compound & symmetry & system & theory & remark & highest Γ-point phonon frequency [cm-1] \\
\hline
LiLu2RuO6 & P21/c & -2.4% [010] uniaxial strain, lateral dimensions fixed & PBEsol & without LO-TO splitting & 690 \\
In2GaN3 & P3m1 & - & PBEsol & without LO-TO splitting & 654 \\
BaSrSb & P4/nmm & - & r2SCAN & without LO-TO splitting & 134 \\
Ga2Al2As3P & R3m & - & r2SCAN & without LO-TO splitting & 438 \\
In3GaPSb3 & R3m & - & PET-MAD-S 1.6 (machine-learned potential) & without LO-TO splitting & 303 \\
Sc2InTe & R3m & - & HSE06 & without LO-TO splitting & 237 \\
CaF2-type NiSi2 & - & - & GFN1-xTB (tight binding) & without LO-TO splitting & 185 \\
Pb4SnS3Se2 & Imm2 & -3% biaxial strain parallel to (100) & SevenNet-l3i5 (machine-learned potential) & without LO-TO splitting & 206 \\
Zr2Ta2Pt & I4/mmm & - & PBEsol & without LO-TO splitting & 217 \\
InMnP & P4/nmm & in the MgMnP lattice & MACE-MPA-0 (machine-learned potential) & without LO-TO splitting & 372 \\
Nb4AlSnC2 & P-6m2 & - & PET-OMAD-S (machine-learned potential) & without LO-TO splitting & 630 \\
Ge3Si11 & R3m & +2.4% uniaxial strain along [1-100], other dimensions held & PET-OMat-S (machine-learned potential) & without LO-TO splitting & 483 \\